First-principles data

Q: What does LAK on r2SCAN geometries give for an O atom (bonded to 3 In and 1 Zn at 1.97 to 2.27 Å) in amorphous InGaZnO4 (cooled at 3 K/ps) (defect-free, quenched sample 4) (remark: such values missed their lab check; a learned potential made the glass; the sign means little, as η is near 1)?
A: The quadrupole coupling C_Q of ¹⁷O is -2.24 MHz.